Computed values

Be-doped polar orthorhombic Hf0.5Zr0.5O2 (Pca2₁) with Be on 6.25% of cation sites and charge-compensating vacancies on 3.12% of O sites, stress-free, Hf15Zr15Be2O62 SQS supercell, one configuration by DFT (PBEsol) (remark: not checked against measurements) => cell length a 5.230 Å, lattice constant b 5.032 Å, unit-cell dimension along the c axis 5.075 Å
the gas-phase dissociative ionization e⁻ + TeO2Br → TeOBr + O⁺ + 2 e⁻ by CCSD(T)//ωB97X-D3(BJ) (remark: not checked against measurements) => 0 K thermochemical threshold energy 15.98 eV
a free-standing (010) film of 6 cation layers cut from polar orthorhombic (Pca21) HfO2, polar axis c, with 2 × (O replaced by NH) on each face per 26 Å² cell by r2SCAN+rVV10 (remark: not checked against measurements) => cation interlayer distance d_1,2, counted from the surface and averaged over the two sides of the slab 2.351 Å, cation interlayer distance d_2,3, counted from the surface and averaged over the two sides of the slab 2.687 Å, cation interlayer distance d_3,4, counted from the surface and averaged over the two sides of the slab 2.332 Å
amorphous SiO2 of low density, one H2O molecule, at one cell's bottleneck, in a ring of 9 Si and 9 O atoms, centred 2.33 Å from the nearest atom of the undisturbed glass, closest contact H to O 1.86 Å by transition-state theory on r2SCAN+rVV10 (remark: not checked against measurements; the glass is a bond-switching model; may hold only below about 10^5 Pa; uncertain by an order of magnitude or more; a real film may be far more permeable) => log10 of that cell's dilute-gas permeability in mol/(m s Pa) at 25 °C -16.1
initially bare α-Al2O3(0001), after replacing 0.7 O per nm² by 2 F each, 1.37 nm² cell by r2SCAN+rVV10 => number of severed backbonds in the slab cell 0.0
FSG dielectric (SiOF) with [F] = 7 at.% (Si36F8O68), reaction Si-F + H2O → Si-OH + HF of one molecule with one Si-F bond, for one representative 1.58 Å bond, attacked Si with Si–F 1.58 Å and Si–O 1.60, 1.62 and 1.62 Å, leaving F bonded to 1 Si by rev-vdW-DF2 on r2SCAN+rVV10 geometries (remark: barely checked against measurements; the glass is a bond-switching model; probably about 0.2 eV too low, to judge by coupled cluster on molecules) => barrier height ΔE‡ relative to the infinitely separated molecule and glass 0.91 eV, barrier height from the molecule's lowest-energy configuration adjacent to the bond 1.30 eV
an isolated pair of neutral Kr and Tl atoms, lowest electronic state found, the interaction energy over the bare nuclei's repulsion by scalar-relativistic r2SCAN (remark: not checked against measurements; lacks spin-orbit coupling, which matters here) => screening function at an interatomic distance of 3 Å 8.42e-06, screening function at an interatomic distance of 3.25 Å 3.57e-07, screening function at an interatomic distance of 3.5 Å -2.54e-06
a-InGaZnO4 at a low density of 5.53 g/cm³, O atom (bonded to 2 In and 1 Ga at 1.86 to 2.16 Å), defect-free, melt-quenched sample 1 by r2SCAN with semicore states (remark: such values missed their lab check; a learned potential made the glass) => ¹⁷O quadrupolar coupling constant C_Q 5.27 MHz
CuAl2 in #140, jump of one matrix aluminum atom into an adjacent vacant aluminum site, 2.7 Å hop along (-0.32, -0.32, 0) in fractional coordinates by RPBE + a wind-force scattering model (remark: the same calculation in r2SCAN missed its lab check) => electromigration wind-force coefficient K, Z*_wind × ρ, with j parallel to the jump vector (negative = force in the direction of electron flow) -74 micro-ohm cm
reaction HCl* → Cl* + H* on Mo/Si-terminated tetragonal MoSi2(110) by RPBE//rev-vdW-DF2 (remark: the saddle is mainly another motion than the bond's breaking) => activation barrier relative to the adsorbed reactant 0.02 eV, apparent activation barrier, referenced to the gas-phase reactant -0.03 eV
gaseous HfCpBr, name: bromo(cyclopentadienyl)hafnium by ωB97M-V//ωB97X-D3(BJ) (remark: a ground state's spin is unsure; spin-contaminated) => Hf 5d AO contribution to the ionized MO (vertical ionization) 52 %, Hf 6s AO contribution to the ionized MO (vertical ionization) 42 %, hole-orbital weight outside the occupied free-atom shells (vertical ionization) 4 %, root-mean-square radius of the orbital emptied on vertical ionisation 1.8 Å
wurtzite-type ZnS, stress-free, single domain by DFT (PBEsol) (remark: not checked against measurements) => piezoelectric modulus e33 0.17 C m⁻², piezoelectric modulus e31 -0.15 C m⁻², piezoelectric modulus e15 -0.10 C m⁻², piezoelectric stress constant e31,f of a clamped thin film -0.21 C m⁻²
bare Mo(110), reaction MoOF4 → MoF4* + O* at a full inhibitor layer of butanethiol (bound by BuSH → C4H9S* + ½ H2; 5.9 per nm²), less one molecule per cell,, 1.54 nm² cell by rev-vdW-DF2//r2SCAN+rVV10 (remark: not checked against measurements; the inhibitors move aside, over an unknown barrier) => energy change of reaction from isolated reactants to adsorbed products -2.85 eV
Rh2Si in #62, Rh–vacancy pair on the Si sublattice by DFT (r2SCAN) (remark: not checked against measurements; a lower path may exist) => activation volume of migration along the c axis 8.1 Å^3, Vineyard attempt frequency along c 6.6 THz, unstable-mode frequency (magnitude) at the saddle point for diffusion along [001] 5.7 THz
a-GaZnO (Ga:Zn = 1:1), O atom (of a hydroxyl; neighbours Zn at 1.95 Å (which has 3 O), Zn at 1.98 Å (4 O), Zn at 2.26 Å (5 O); H at 0.975 Å; 0.98 Å from the defect) at an O vacancy holding two H (charge +2; as one H on metal and a hydroxyl; the missing O was bonded to 2 Ga and 1 Zn; nearest metals Ga at 1.7 Å, Ga at 2.1 Å, Zn at 2.2 Å, Zn at 3.3 Å and Zn at 3.5 Å) by LAK on r2SCAN geometries (remark: such values missed their lab check; a learned potential made the glass) => ¹⁷O quadrupolar coupling constant C_Q -6.05 MHz, η (EFG) 0.66
the reaction cyclo[C(CH2)CCHCHCH]* → cyclo[C(CH)CCHCHCH]* + H* on Al/Sc-terminated Al3Sc(111) by r2SCAN+rVV10//rev-vdW-DF2 (remark: the same calculation in rev-vdW-DF2 missed its lab check) => activation barrier relative to the adsorbed reactant 1.10 eV